Simulation summary

Ti$_2$NiP$_2$ (Pmn2$_1$) by DFT-PBEsol => net moment 0.00 μB/atom
Li$_2$Cr$_3$VO$_8$ (P4$_3$32) by r2SCAN+U => volume 10.0 Å³/atom
AgPa(BO$_3$)$_2$ (R-3) by DFT (r2SCAN) => net moment 0.00 μB/atom
GeH$_2$F$_2$ (Fmm2) by rev-vdW-DF2 => volume 13.2 Å³/atom
Cs8S3 (Pm-3m) by DFT-PBE => density 3.23 g/cm³, cohesive energy 2.14 eV/atom, states at Fermi level 0.12 per eV per atom
Li$_6$NiN$_3$ (Cm) by DFT (r2SCAN) => largest atomic moment 0.44 μB, magnetisation 0.00 T, lead of parallel spins over the best other order -57 meV per magnetic atom
WB4 (P63/mmc), no spin by DFT (r2SCAN) => energy of formation -0.24 eV/atom
Eu$_2$AlTaO$_6$ (Fm-3m) by hybrid DFT (HSE06) => net moment 1.40 μB/atom